Simulation summary

DD-r2SCAN gives C on O's site next to interstitial Cu in α-quartz SiO2 in P3221 (net spin 2 μB at charge +1 and 1 μB at charge 0) (remark: the spin is unsure; such values missed their lab check) an E<sub>em</sub>^vert (e⁻ capture, initial q = +1) of 4.11 eV, a vertical photoionization energy for electron emission from charge state 0 of 6.68 eV, a vertical emission energy for recombination of a valence band hole with the defect in charge state 0 of 3.90 eV and a vertical optical ionization energy, hole to the valence band, initial charge state +1 of 6.47 eV.